When the (110) surface of ZrPdIn2 (space group P4/mmm) (film 9.1 angstroms in thickness) is calculated with MVS, the electron work function is 4.2 eV.
We ran hybrid DFT (HSE06) on the (100) surface of ZrPd2Cu (space group I4/mmm) (film 7.9 angstroms in thickness) and found that its electron work function is 4.0 eV.
We ran PBEsol+SOC on the (100) surface of PrIr2Ge2 (space group P4/nmm) (film 4.2 angstroms in thickness) and found that its electron work function is 3.7 eV.
When the (110) surface of Hf2Co4Ga3 (space group C2/m) (film 11.1 angstroms in thickness) is calculated with WC (remark: doubtful), the electron work function is 3.4 eV.